With r2SCAN, we obtain for an added bromine atom in amorphous W₂N (in one cell, at the most stable site, with nearby atoms W 2.55, W 2.68, W 2.73, N 2.89, W 2.93, W 2.95, W 3.21 Å away) (remark: a most stable site has a host atom moved to another place, and a lower one may have been missed; a learned potential made the glass) a Bader effective charge of Br of -0.55 e, a rough estimate of the partial volume of bromine of 20.4 Å3 and a max. displacement u_max of the host atoms (reached by N) of 2.69 Å.